[DFT (LDA)] Bi2Sb2SeTeS4, isolated sheet (remark: doubtful: it includes the strain energy of another functional's geometry): E_mix (reference: Bi2Sb2SeTe5 and Bi2Sb2SeS5 sheets of the same type) = -3.961 meV atom⁻¹
[DFT (LDA)] Bi2Sb2SeTe4S, isolated sheet (remark: doubtful: it includes the strain energy of another functional's geometry): E_mix (reference: Bi2Sb2SeTe5 and Bi2Sb2SeS5 sheets of the same type) = 15.60 meV atom⁻¹